DFT results

We ran r2SCAN on CuZr<sub>2</sub>GeSi<sub>3</sub> (#63) and found that its heat of formation is -0.59 eV atom⁻¹. When Nb7Mo5 (Cmmm) is calculated with r2SCAN, the heat of formation is -0.08 eV atom⁻¹. We ran r2SCANh on Lu2MoO6 (P321) and found that its heat of formation is -3.12 eV atom⁻¹. When Zr<sub>5</sub>C<sub>4</sub> (#2) is calculated with r2SCAN, the heat of formation is -0.96 eV atom⁻¹.